With HSE06 on r2SCAN geometries (VASP), we obtain for O on Si's site at the triple Shockley stacking fault (5,3) on (0001) in silicon carbide (P6₃mc, No. 186) (4H polytype, Zhdanov notation read toward the Si face, charge state 0, relative to the same defect at the bulk h site) (remark: not checked against measurements) a site energy E_site in cubic (ABC) stacking at a distance of 0.9 Å from the central plane of the fault in the anion-face direction of 0.000 eV and a segregation energy in a hexagonally stacked layer 1.6 Å from the fault centre towards the cation face of -0.007 eV.